| crystal | space group | system | functional | remark | result |
|---|---|---|---|---|---|
| CH3C(CH)(CH3)NH2 adsorbed on the Ni (111) facet | - | - | rev-vdW-DF2 | - | net Bader charge of the adsorbate -0.26 e; work function shift on adsorption at 1 adsorbate per 0.85 nm² -1.41 eV; top harmonic vibrational frequency of the adsorbed species 3400 cm^-1 |
| diamond cubic Si | Fd-3m | Pd on Si's site, charge +1, spin 1/2, about C3v symmetry, nucleus: Si with 4 Si at 2.34 to 2.37 Å, 6.1 Å from the atom with the most spin, mean of 3 alike | HSE06 | - | integrated spin magnetization in the atom's Voronoi volume 0.031 electrons; s-orbital spin population in the atom's PAW sphere 0.002 electrons; p-projected spin magnetization within the atom's PAW sphere 0.012 electrons; integrated d spin density inside the atomic PAW sphere 0.001 electrons |
| hydroxylated wurtzite ZnO(0001) (5.6 bridging OH/nm²) | - | O atom (in C2H5O3Zn; bonded to H and O; accepting an H bond from O, donating an H bond to O) of the adsorbed product of the step O-ZnEt* + O3 → O-Zn(CH2CH2-OOOH)* (earlier: ZnEt2 binds at O-H and loses Et as C2H6), coverage 0.92 × 10¹⁴ cm⁻² | r2SCAN+rVV10 | the slab has an unscreened polarization field; the product may have lower forms | internuclear distance of the oxygen-hydrogen bond 1.04 Å; O–O bond length 1.47 Å; H···A distance as acceptor A in O–H···A 2.23 Å; H···O hydrogen-bond length (as donor) 1.51 Å; perpendicular height above the outermost heavy atom of the adsorbate-free substrate 1.8 Å |
| beta-silicon nitride | - | niobium dopant on a silicon site (Nb_Si), μ_tot(q = -1) = 2 μB, μ_tot(q = -2) = 1 μB | r2SCAN | from an extrapolated curve; such barriers missed their lab check, and real ones can be far lower | classical hole-capture energy barrier from the crossing of the configuration-coordinate curves, initial charge -2 2.36 eV |
| gaseous TaCl2(OH) | - | name: dichloro(hydroxo)tantalum | ωB97M-V//ωB97X-D3(BJ) | a ground state's spin is unsure; spin-contaminated | proportion of Ta 5d character in the vertically ionised molecular orbital 68 %; proportion of Ta 6s character in the vertically ionised molecular orbital 28 %; hole-orbital RMS radius (vertical ionisation) 1.5 Å |
| pair of neutral Cl and Hf atoms in vacuum | - | zero of energy at infinitely separated atoms, lowest electronic state obtained | scalar-relativistic Hartree-Fock | not checked against measurements | pair potential V(r) at r = 0.3 Å 7163.0 eV; pair potential V(r) at r = 0.35 Å 4782.5 eV; pair potential V(r) at r = 0.4 Å 3312.2 eV; pair potential V(r) at r = 0.45 Å 2335.2 eV; pair potential V(r) at r = 0.5 Å 1669.4 eV; pair potential V(r) at r = 0.6 Å 909.3 eV |
| gaseous BH(PH3)⁻ | - | doublet, anion of: hydrido(phosphine)boron | ωB97X-D3(BJ) | - | stockholder (Hirshfeld) charge on B -0.62 e; Hirshfeld charge on the terminal H atom bonded to the central B -0.14 e; phosphine ligand charge (Hirshfeld) -0.24 e; Hirshfeld spin on B 0.57; Hirshfeld ρs of the terminal H at the central B 0.04; Hirshfeld ρ_spin(PH₃) 0.38 |
| compacted SiO2 glass | - | one HF molecule, deepest energy well in a single cell, centered 2.58 Å from the closest atom of the undisturbed matrix, with a closest contact of 1.66 Å between H and O | r2SCAN on r2SCAN+rVV10 geometries | not checked against measurements; the glass is a bond-switching model | dissolution energy (referenced to the free gas, negative if favorable) -0.36 eV |
| chain-C6 adsorbed on Al-terminated γ-TiAl(110) | - | chain-C6: a chain of bare carbon atoms | rev-vdW-DF2 | - | smallest bond length between C of the adsorbate and Ti of the surface 2.04 Å; smallest bond length between C of the adsorbate and Al of the surface 1.96 Å; max. C-C bond length (adsorbate) 1.44 Å |
| hydroxylated m-ZrO2(-111) slab carrying 4.5 bridging OH per nm² | - | reaction O-H* + Hf(MeCp)2Me(OMe) → O-Hf(MeCp)2Me* + MeOH (Hf(MeCp)2Me(OMe) = methoxo(methyl)bis(methylcyclopentadienyl)hafnium), lateral cell area 1.33 nm², under 10 Pa of gas | transition-state theory on ωB97M-V//r2SCAN+rVV10 | not checked against measurements | activation energy from the local Arrhenius slope for gaseous product desorption at 250 °C 0.75 eV; log10 of the desorption rate constant of the gaseous product in s⁻¹ at 250 °C 9.9 |
| Zn/Hf co-substituted wurtzite GaN with cation-site fractions of 16.7% Zn and 16.7% Hf | - | zero stress, single Ga32Zn8Hf8N48 SQS, homogeneous polarization switching via the nonpolar h-BN-like phase | r2SCAN+rVV10 | not checked against measurements | switching barrier Eb 281.8 meV per formula unit; relative energy of the reversed state (initial state = 0, dopants not redistributed) -3.9 meV per formula unit; Ps along c (ΔP/2) 123.2 μC/cm² |
| intermediate for Ge-O bond breaking in aqueous HF etching of SiGe (cluster model GeH2(SiH3)-OH) | - | 3 further explicit waters, etchant at 1 mol/L, associative path; at this point: adduct | ωB97M-V/SMD//B3LYP-D4 | - | Wiberg index of the scissile Ge–O bond to the leaving group 0.20; IAO charge on the central Ge atom 0.67 e; leaving-oxygen IAO charge -0.75 e; Wiberg bond index of the newly formed Ge–F bond 0.46 |
| 3C-SiC | F-43m | Zn on C's site, charge +4, Zn relaxed off the site, like an interstitial beside a vacancy, no free-carrier scattering | PBEsol (partly with r2SCAN force constants) + T-matrix and Boltzmann transport | the same calculation in r2SCAN missed its lab check on dopants that give free carriers; the defect's scattering is probably a little low; may not be converged in the phonon mesh; rough, as it's largely extrapolated to long waves; from a small supercell, whose images affect the defect strongly | lattice thermal conductivity (LTC) with 1 × 10^21 defects/cm^3 at T = 300 K 53.6 W/m·K |
| amorphous 3:1:2 indium-gallium-zinc oxide | - | Ga atom (bonded to 4 O; 2.95 Å from the defect) at interstitial H (charge -1; as a hydroxyl; nearest metals Zn at 2.5 Å, Ga at 2.9 Å, In at 2.9 Å, Ga at 2.9 Å and In at 3.0 Å) | r2SCAN | such values missed their lab check; a learned potential made the glass; it may ionize in a larger cell; metals trap two of the electrons, and in HSE06 such forms are almost never as stable as charge +1 | gallium-71 quadrupolar coupling C_Q 11.7 MHz; EFG asymmetry parameter η 0.38 |
| gaseous Br2 | - | name: bromine | ωB97M-V//ωB97X-D3(BJ) | not checked against measurements | vertical electron affinity 1.32 eV; EA_ad 2.61 eV |
| diamond-cubic germanium | Fd-3m | magnesium interstitial (Mg_i), charge state +2, free-carrier scattering neglected, defect concentration 1 × 10²⁰ cm⁻³, T = 300 K, RTA | r2SCAN + T-matrix and Boltzmann transport | this method missed its lab check on dopants that give free carriers | phonon frequency at 50% thermal conductivity accumulation 1.3 THz; MFP below which phonons contribute 50% of the lattice thermal conductivity 590 nm |
| unmodified ruthenium (0001) | - | ordered monolayer of the thiol C2H6S (R-SH → RS* + ½ H2, R = ethyl), 3.97 molecules per square nanometre, with 1 in the computational cell | rev-vdW-DF2 | - | average number of bonds between adsorbate and surface, Nb 3 per molecule; average length of the bonds between the molecule's sulfur and surface ruthenium 2.32 Å |
| gas-phase reaction NH3 + Si(OH)3(Si(OH)3) → SiH(OH)3 + Si(OH)3(NH2) | - | second reactant: a molecular model of an oxygen vacancy, which is an Si-Si bond; surface modeled: silica | transition-state theory with Eckart tunneling on r2SCAN-D4//ωB97X-D3(BJ) | not checked against measurements; another of the model's groups binds in the highest saddle, which may lie too low; one step's saddle wasn't found in DFT | log10 of the bimolecular rate constant in cm³/(molecule·s) at 100 °C (high-pressure limit) -26.1; log10 of the bimolecular rate constant in cm³/(molecule·s) at 200 °C (high-pressure limit) -23.6; log10 of the bimolecular rate constant in cm³/(molecule·s) at 300 °C (high-pressure limit) -22.0; log10 of the bimolecular rate constant in cm³/(molecule·s) at 400 °C (high-pressure limit) -20.8 |
| amorphous HfO2 with 6.7 OH per 100 Å² of surface | - | reaction Hf(NMe2)4 → HfC8H24N4(H)* (in which the surface's O-H bond parts, with what it took from the surface in brackets; Hf(NMe2)4 = tetrakis(dimethylamido)hafnium) at a full inhibitor layer of methoxytrimethylsilane (bound by SiMe3(OMe) + H* → SiC3H9* + CH4O; 2.5 per nm²), lateral cell area 1.19 nm², under 10 Pa of gas | transition-state theory on r2SCAN+rVV10 | not checked against measurements; a product has no bond to the surface, and might desorb; an unconfirmed saddle; one patch of a glass that a learned potential made; the product can fall back, so it assumes a further step that takes 1 s; with estimated vibrations | log10 of net reaction events per site per second at 150 °C, disregarding competing reactions -13.6; log10 of net reaction events per site per second at 250 °C, disregarding competing reactions -15.0; log10 of net reaction events per site per second at 350 °C, disregarding competing reactions -15.9 |
| gas-phase reaction GaH2(OSiMe3) → GaH + SiMe3(OH) | - | - | transition-state theory on ωB97M(2)//PBE0-D3(BJ) | not checked against measurements | log10 of the first-order rate coefficient at the high-pressure limit, in s⁻¹, at 200 °C -13.3; log10 of the first-order rate coefficient at the high-pressure limit, in s⁻¹, at 300 °C -8.5; log10 of the first-order rate coefficient at the high-pressure limit, in s⁻¹, at 400 °C -5.2 |
| SiO2 (amorphous, Si:OH = 6:1, model formula Si36O75H6) | - | reaction Si-O + NH3 → Si-NH2 + H-O of one molecule with one Si-O bond, on average for 3 bonds taken as representative | r2SCAN+rVV10 | this method missed its lab check on reaction energies; the glass is a bond-switching model | reaction energy relative to the gas-phase molecule and the pristine glass (negative = exothermic) 0.91 eV |
| AuHf | P4/nmm | r2SCAN-optimized geometry | PBEsol | - | mean Fermi velocity vF 5.61 ×10⁵ m/s |
| short-circuited Ag/BaTiO3/Ag heterostructure (tetragonal P4mm film, all layers (001)-oriented) | - | tFE = 16 cation layers, TiO2 bottom termination, BaO top termination, fcc Ag strained to the FE lattice, sharp interfaces, single domain, P↑ (spontaneously flipped from P↓) | TASK on r2SCAN+rVV10 geometries | not checked against measurements; carriers spilled into the film in r2SCAN+rVV10, so barriers and fields reflect a pinned band edge, not the interface | internal electric field along the film normal (positive along the polarization) 0.0 MV/cm |
| Si2ON2 | Cmc21 | Gd on Si's site, with the pure elements as reservoirs | HSE06 | the guest's 4f shell is frozen; not checked against measurements | defect formation enthalpy with the Fermi energy at midgap 1.87 eV; equilibrium charge state for a mid-gap Fermi level -1 e; defect formation energy at the valence band maximum (q = +3) 1.92 eV; defect formation energy at the valence band maximum (q = 0) 4.10 eV; defect formation energy at the valence band maximum (q = -1) 5.17 eV |
| 2H-aluminum nitride | - | silicon dopant on a nitrogen site (Si_N), μ_tot(q = 0) = 1 μB, μ_tot(q = -1) = 0 μB | HISS | such values missed their lab check | energy released on relaxing charge state 0 from the equilibrium geometry of charge state -1 to its own 0.74 eV; dimensionless Huang–Rhys coupling constant S for the defect relaxing in charge state 0 from its charge -1 geometry 12; effective phonon energy ħΩ in charge state 0, along the 0/-1 configuration coordinate 51 meV; energy released on relaxing charge state -1 from the equilibrium geometry of charge state 0 to its own 0.75 eV; dimensionless Huang–Rhys coupling constant S for the defect relaxing in charge state -1 from its charge 0 geometry 13; effective phonon energy ħΩ in charge state -1, along the 0/-1 configuration coordinate 51 meV |
| the gas-phase dissociation Al(dmae) → Al + dmae | - | dmae: 2-dimethylaminoethoxo | r2SCAN-D4//ωB97X-D3(BJ) | not checked against measurements | 0 K bond dissociation energy 4.90 eV |
| H-free a-SiO_xC_y with 9 at.% C (cell composition Si42C10O64) | - | reaction Si-C + H2 → Si-H + H-C of one molecule with one Si-C bond, at one 1.92 Å bond picked as typical, with the attacked Si bonded to 2 O and 2 C, and the leaving C to 4 Si at angles of 100°, 110° and 113° to the bond, in the product | r2SCAN+rVV10 | the glass is a bond-switching model | partial charge of the attacked silicon from Bader analysis 3.02 e; atoms-in-molecules (AIM) net charge of the leaving carbon -2.02 e; net Bader charge on the reacting molecule's attacking H -0.69 e; partial charge (Bader) on the transferred H 0.05 e |
| H-covered GaN(0001) | - | reaction Al(CH3)3(g) + H* → Al(CH3)2* + CH4(g) (exchange with a surface group; the molecule's C atom bonds to the surface group's H atom, and the rest of the molecule stays on the surface) at a surface Ga atom, H on three top atoms in four, 1.05 nm² cell | ωB97M-V//r2SCAN+rVV10 | not checked against measurements; other bonds change too | barrier height with respect to the start of the path 2.03 eV; apparent activation energy (TS relative to the separated reactants) 0.60 eV; barrier for the back reaction of the adsorbed products 2.26 eV |
| H interstitial near the amorphous Al2O3/amorphous InGaZnO4 interface | - | site in a-InGaZnO4 at 0.5 Å from interface no. 1, bound to 1 O in the +1 state and to 1 Ga plus 1 Zn in the -1 state | HISS | one site in one model; shallow levels aren't counted | charge state stable throughout the band gap of amorphous InGaZnO4 1 e |
| sellaite (magnesium fluoride) | - | carbon interstitial (C_i), Δμi = 0 for all elements, relative to the elemental phases | HSE06 | a lower state may be missing; the guest may have taken a host atom's site; not checked against measurements | defect formation energy at the valence band maximum (q = -3) 33.58 eV |
| gas-phase DEA pathway of Fe(CO)2(NO)2 with Fe(CO)(NO)2⁻ as the ionic fragment and CO as the neutral fragment | - | - | B2GP-PLYP-D3(BJ)//ωB97X-D3(BJ) | not checked against measurements | 0 K thermochemical threshold energy -0.24 eV |
| Ru2Si | Pnma | (010) top surface, current in that plane and perpendicular to [100], single crystal with fully diffuse surfaces | r2SCAN + a Boltzmann size-effect model | not checked against measurements; its bulk resistivity comes from a calculation that missed its lab check | resistivity at 295 K for a film thickness of 5 nm 68.8 micro-ohm cm; resistivity at 295 K for a film thickness of 10 nm 57.1 micro-ohm cm; resistivity at 295 K for a film thickness of 20 nm 51.4 micro-ohm cm |